Simulation summary

Al₂O₃ (R3̄c), decohesion between adjacent (101̄0) planes, corundum structure, cleaved between layers 1.15 Å apart, both surfaces O-terminated / r2SCAN meta-GGA / energy per unit area to pull the two half-crystals rigidly apart by 0.15 Å: 0.266 J/m^2 / energy per unit area to pull the two half-crystals rigidly apart by 0.3 Å: 0.896 J/m^2 / energy per unit area to pull the two half-crystals rigidly apart by 0.45 Å: 1.692 J/m^2 / energy per unit area to pull the two half-crystals rigidly apart by 0.52 Å: 2.083 J/m^2 / energy per unit area to pull the two half-crystals rigidly apart by 0.6 Å: 2.531 J/m^2 / energy per unit area to pull the two half-crystals rigidly apart by 0.8 Å: 3.592 J/m^2